Simulation summary

With ωB97M-V//ωB97X-D3(BJ), we obtain for gaseous RuI4⁺ (cation of: ruthenium tetraiodide) a spin multiplicity of the ground state of 2.
Calculations on gaseous PbH with ωB97M-V//PBE0-D3(BJ) (remark: spin-orbit coupling is treated only roughly) yield a ground-state spin multiplicity of 2.
Calculations on gaseous RuO2Br2⁻ (anion of: dibromodioxoruthenium) with ωB97M-V//ωB97X-D3(BJ) yield a spin multiplicity of the ground state of 2.
With ωB97M-V//ωB97X-D3(BJ), we obtain for gaseous SiH2I⁺ (cation of: iodosilyl radical) a spin multiplicity of the ground state of 1.
With ωB97M-V//ωB97X-D3(BJ), we obtain for gaseous SeBr⁺ (cation of: selenium monobromide) a spin multiplicity of the ground state of 3.
Calculations on gaseous MoI3 with ωB97M-V//ωB97X-D3(BJ) yield a ground-state spin multiplicity of 4.
Calculations on gaseous RuF2(NH2)⁺ (cation of: amidodifluororuthenium) with ωB97M-V//ωB97X-D3(BJ) yield a spin multiplicity of the ground state of 3.
With ωB97M-V//ωB97X-D3(BJ), we obtain for gaseous ScI⁺ (cation of: scandium monoiodide) a spin multiplicity of the ground state of 2.
With ωB97M-V//ωB97X-D3(BJ), we obtain for gaseous TaClBr2⁺ (cation of: dibromochlorotantalum) a spin multiplicity of the ground state of 2.
With ωB97M-V//ωB97X-D3(BJ), we obtain for gaseous Co(SiCl3)(CO)2 (name: dicarbonyl(trichlorosilyl)cobalt) (remark: a ground state's spin is unsure) a spin multiplicity of the ground state of 3.
With ωB97M-V//ωB97X-D3(BJ), we obtain for gaseous TiCl2(NEt2)⁺ (rearranged, cation of: dichloro(diethylamido)titanium) a spin multiplicity of the ground state of 1.
With ωB97M-V//ωB97X-D3(BJ), we obtain for gaseous Co(NH2)2⁻ (anion of: diamidocobalt) a spin multiplicity of the ground state of 3.
Calculations on gaseous HfH2F⁻ (anion of: fluorodihydridohafnium) with ωB97M-V//ωB97X-D3(BJ) yield a spin multiplicity of the ground state of 1.
Calculations on gaseous FeCpCl (name: chloro(cyclopentadienyl)iron) with ωB97M-V//ωB97X-D3(BJ) yield a spin multiplicity of the ground state of 5.
With ωB97M-V//ωB97X-D3(BJ), we obtain for gaseous MoCpCl(CO)3 (name: tricarbonylchloro(cyclopentadienyl)molybdenum) a spin multiplicity of the ground state of 1.
Calculations on gaseous W(CO)5(OH2) with ωB97M-V//PBE0-D3(BJ) yield a ground-state spin multiplicity of 1.
With ωB97M-V//ωB97X-D3(BJ), we obtain for gaseous Mo(OSi(CH3)(OSiH3)2)Cl4 a ground-state spin multiplicity of 2.
Calculations on gaseous LuH (name: lutetium monohydride) with ωB97M-V//ωB97X-D3(BJ) yield a spin multiplicity of the ground state of 1.
Calculations on gaseous Co(MeCp)H⁺ (rearranged, cation of: hydrido(methylcyclopentadienyl)cobalt) with ωB97M-V//ωB97X-D3(BJ) yield a spin multiplicity of the ground state of 3.
Calculations on gaseous La(NH2)⁻ (anion of: amidolanthanum) with ωB97M-V//ωB97X-D3(BJ) yield a spin multiplicity of the ground state of 2.
Calculations on gaseous BFBr⁻ (anion of: bromofluoroboron) with ωB97M-V//ωB97X-D3(BJ) yield a spin multiplicity of the ground state of 1.
With ωB97M-V//ωB97X-D3(BJ), we obtain for gaseous OsOCl3⁻ (anion of: trichlorooxoosmium) a spin multiplicity of the ground state of 1.
With ωB97M-V//ωB97X-D3(BJ), we obtain for gaseous RuF2(NH2)⁻ (anion of: amidodifluororuthenium) a spin multiplicity of the ground state of 3.
With ωB97M-V//ωB97X-D3(BJ), we obtain for gaseous Os(OH)3⁻ (anion of: trihydroxoosmium) (remark: a ground state's spin is unsure) a spin multiplicity of the ground state of 1.